tetragonal Ca₃Hg₂ (space group P4/mbm) was studied in r2SCAN meta-GGA, where its modulus of rigidity (G) equals 11.0 GPa, its Young modulus equals 29.9 GPa, its Poisson's ratio (μ) equals 0.36, its density ρ equals 5.74 g cm⁻³, its incompressibility K equals 34.4 GPa and its universal elastic anisotropy index equals 1.6.

Within r2SCAN meta-GGA, Ta6MnGa2 (space group P-62m) is found to have a modulus of rigidity (G) of 89.3 GPa, a Young modulus of 234 GPa, a Poisson's ratio (μ) of 0.31, a density ρ of 14.3 g cm⁻³, an incompressibility K of 208 GPa and a universal elastic anisotropy index of 0.84.

Within r²SCAN+rVV10, C9H10Cl2N2 (space group P-1) is found to have a ⟨V_Bader⟩(C) of 10.1 Å3, a ⟨V_Bader⟩(H) of 4.5 Å3, a ⟨V_Bader⟩(N) of 13.4 Å3 and a ⟨V_Bader⟩(Cl) of 33.9 Å3.

Within r²SCAN+rVV10, monoclinic BiInCl₄ (space group C2/c) is found to have a shortest Bi–Cl distance of 2.61 Å and a shortest In–Cl distance of 3.01 Å.